First-principles data

clean TiN(100) surface, reaction Mo(CO)6 → Mo(CO)5* + CO* at a full inhibitor layer of acetylacetone (enol) (bound by Hacac → C5H7O2* + ½ H2; 3.4 per nm²), 1.78 nm² supercell
functional: r2SCAN+rVV10
d<sub>TS</sub>(Mo–C), reacting atoms: 3.42 Å
d<sub>TS</sub>(C–Ti), reacting atoms: 3.52 Å